According to TM, Pd₄BiAs₃(010) surface (Imm2) (18.0 Å film) has an E_vac − EF of 4.97 eV.

According to r²SCAN, RuRh₂(001) surface (I4/mmm) (11.3 Å film) has an E_vac − EF of 4.74 eV.

According to HSE, PdCuZnAl(110) surface (F4̄3m) (4.2 Å film) (remark: doubtful: the k-mesh, or the interpolation on it, may be too coarse) has an E_vac − EF of 4.54 eV.

At the DFT-LDA level, Zn₂Al₃(112̄0) surface (P3̄m1) (9.8 Å film) shows an E_vac − EF of 4.37 eV.

At the PBEsol+SOC level, Zr₂Co₂Au(100) surface (P4/mbm) (3.4 Å film) shows an E_vac − EF of 3.85 eV.

At the BEEF-vdW level, CoPt₅(100) surface (Cmmm) (7.7 Å film) shows an E_vac − EF of 5.60 eV.

At the r2SCAN+SOC level, LaSnSe(100) surface (P4/nmm) (12.5 Å film) shows an E_vac − EF of 3.91 eV.

At the r²SCAN level, PdAu(100) surface (Pmma) (9.3 Å film) shows an E_vac − EF of 5.28 eV.

At the HSEsol level, Y₃ScAl₄(110) surface (P4/mmm) (12.4 Å film) shows an E_vac − EF of 3.59 eV.

At the r2SCAN+SOC level, the (110) surface of ZrPd5In4 (P4/mmm) (9.4 Å film) shows an E_vac − EF of 4.36 eV.

At the GGA-PBEsol level, Y₃PtPd₂In₃(101̄0) surface (P6̄2m) (13.1 Å film) shows an E_vac − EF of 3.49 eV.

According to TASK, AgCuNiSn(010) surface (Ama2) (8.9 Å film) has an E_vac − EF of 4.08 eV.

According to HSE, Heusler ScPd₂Pb(110) surface (4.7 Å film) has an E_vac − EF of 3.83 eV.

At the vdW-DF3-opt2 level, the (001) surface of RhSb2 (P21/c) (6.0 Å film) shows an E_vac − EF of 4.45 eV.

At the r²SCAN level, NbRu₃Co₂Al₄(110) surface (P4mm) (6.4 Å film) shows an E_vac − EF of 4.70 eV.

According to r²SCAN, a (110)-oriented film of Fe₄CoAl (about 8 Å thick, with Sn for the outermost Al) has an E_vac − EF of 4.60 eV.

According to PBEsol+D3(BJ), Au₃SnBi₃(0001) surface (R3̄) (11.3 Å film) has an E_vac − EF of 4.26 eV.

According to r²SCAN, the (100) surface of LaIr2GeSi (I4mm) (12.4 Å film) has an E_vac − EF of 4.19 eV.

According to DFT-LDA, the (100) surface of U2Co2Al (P4/mbm) (14.0 Å film) has an E_vac − EF of 3.30 eV.

At the HSE12s level, CaPtSn(101̄0) surface (P6̄2m) (12.7 Å film) shows an E_vac − EF of 3.02 eV.

According to DFT-LDA, the (100) surface of PtCu3 (I4/mmm) (7.4 Å film) has an E_vac − EF of 5.27 eV.

At the optB88-vdW level, the (110) surface of MgNbPt2 (P4/mmm) (8.1 Å film) shows an E_vac − EF of 4.67 eV.

At the GGA-PBEsol level, a (110) film of TiRh8 (about 11 Å thick ({100} on the underlying cubic axes), with Pd for the outermost Rh) shows an E_vac − EF of 4.86 eV.

According to HSE, the (100) surface of BaNi2Si (Pmmn) (8.0 Å film) has an E_vac − EF of 2.72 eV.

According to r²SCAN, the (110) surface of La2CrGa6 (Fm-3m) (12.6 Å film) (remark: not the ground state) has an E_vac − EF of 4.01 eV.

At the r2SCAN+rVV10 level, NbMo₄Cr(101) surface (P4/mmm) (11.8 Å film) shows an E_vac − EF of 3.90 eV.

At the r²SCAN level, Ir₂Al₈Ge(010) surface (C2/m) (7.1 Å film) shows an E_vac − EF of 4.33 eV.

At the r²SCAN level, Ca₂Pd₂Au₃(001) surface (C2/m) (12.8 Å film) shows an E_vac − EF of 4.43 eV.

At the mTASK level, Pd₃Sn₄(101̄1) surface (R3̄m) (11.0 Å film) shows an E_vac − EF of 4.13 eV.

According to mBEEF, InSn₂Sb(110) surface (I4̄2d) (9.3 Å film) (remark: doubtful: the k-mesh, or the interpolation on it, may be too coarse) has an E_vac − EF of 4.34 eV.

According to GGA-PBEsol, Pt₃PdNi₄(110) surface (P4mm) (7.6 Å film) has an E_vac − EF of 5.33 eV.

At the DFT-LDA level, UBi₂(100) surface (P4/nmm) (4.4 Å film) (remark: not the ground state; doubtful: the cells may differ in a second way, such as a distortion that only some of them made, so their differences needn't come from the stated change) shows an E_vac − EF of 4.67 eV.